Calculations on ZrTaSb (space group I4/mmm) with r2SCAN yield a ⟨V_Bader⟩(Zr) of 16.4 Å3, a ⟨V_Bader⟩(Ta) of 18.3 Å3 and a ⟨V_Bader⟩(Sb) of 28.5 Å3.
With r²SCAN+rVV10, we obtain for PtP2O6F2 (space group P-3) an electron effective mass for density of states calculations of 20 m0, an effective density of states for electrons at T = 300 K of 2.3e+21 cm⁻³, a spacing of the two lowest CBs of 0.00 eV, a hole mass of 9.7 m0, a hole density-of-states effective mass of 19 m0 and an effective density of states at the valence band edge at 300 K of 2.1e+21 cm⁻³.